First-principles data

LDA gives Ag2MnSi (Fm-3m, cubic) a DOS near EF (about ±0.2 eV) of 0.381 states/eV per atom, a mean Fermi velocity ⟨vF⟩ of 6.022 10⁵ m/s, a spin polarisation in the vicinity of the Fermi level of -29.92 % and a maximum atom-resolved spin moment of 3.560 Bohr magnetons.

r²SCAN gives Pt4Pd2GeSi2 (Immm, orthorhombic) (+1.5% strain applied along the [010] axis) a DOS near EF (about ±0.2 eV) of 0.293 states/eV per atom, a strain energy per atom of 1.416 meV atom⁻¹ and an axial stress under uniaxial loading (tensile positive) of 1.921 GPa.

LDA predicts that Li3Ag (Fm-3m) (+2.4% biaxial strain in the (001) plane, other dimensions held) has a DOS near EF (about ±0.2 eV) of 0.381 states/eV per atom and a mean Fermi velocity ⟨vF⟩ of 7.403 10⁵ m/s.

PW91 predicts that AgCuIn (Imma, orthorhombic) has a DOS near EF (about ±0.2 eV) of 0.325 states/eV per atom.

PBE gives TaTi3Si2Ge2 (Pmmm, orthorhombic) (remark: doubtful: the average over energy may be far from the value at the Fermi level itself, and can even change the other way) a DOS near EF (about ±0.2 eV) of 0.623 states/eV per atom.

PBEsol gives ZrMoS5 (I4mm, tetragonal) a DOS near EF (about ±0.2 eV) of 0.516 states/eV per atom.

LAK gives Zn3P2 (Pn-3m, cubic) a DOS near EF (about ±0.2 eV) of 0.049 states/eV per atom.

LAK gives SrCaCu2O4 (P4/mmm, tetragonal) a DOS near EF (about ±0.2 eV) of 0.180 states/eV per atom.

PW91 gives PdS2 (P-3m1) (at 3 GPa) a DOS near EF (about ±0.2 eV) of 0.325 states/eV per atom.

optB88-vdW gives 1T-TiTe2 (at 1 GPa) a DOS near EF (about ±0.2 eV) of 0.461 states/eV per atom and a mean Fermi velocity ⟨vF⟩ of 4.645 10⁵ m/s.

SCAN gives CoAl3 (Pm-3m, cubic) (-1.2% strain applied along the [111] axis) a DOS near EF (about ±0.2 eV) of 0.337 states/eV per atom.

PBE gives SnBi (I-4m2, tetragonal) a DOS near EF (about ±0.2 eV) of 0.540 states/eV per atom, a mean Fermi velocity ⟨vF⟩ of 10.52 10⁵ m/s and a relative energy E_rel (reference: Cmce structure) of 2.49 meV atom⁻¹.

r²SCAN predicts that RuCoAl2 (P4/mmm, tetragonal) (+2% strain applied along the [110] axis) has a DOS near EF (about ±0.2 eV) of 0.447 states/eV per atom and a mean Fermi velocity ⟨vF⟩ of 5.180 10⁵ m/s.

PBEsol predicts that hcp Mo has a DOS near EF (about ±0.2 eV) of 1.309 states/eV per atom and a mean Fermi velocity ⟨vF⟩ of 5.202 10⁵ m/s.

LDA predicts that CoV2RuO6 (R3) (+2% biaxial strain in the (0001) plane) has a DOS near EF (about ±0.2 eV) of 0.591 states/eV per atom, a spin polarisation in the vicinity of the Fermi level of 97.68 % and a maximum atom-resolved spin moment of 1.261 Bohr magnetons.

vdW-DF-C09 predicts that Sr2RuNbO6 (P4/mmm) (remark: doubtful) has a DOS near EF (about ±0.2 eV) of 0.285 states/eV per atom, a spin polarisation in the vicinity of the Fermi level of -2.75 % and a maximum atom-resolved spin moment of 0.523 Bohr magnetons.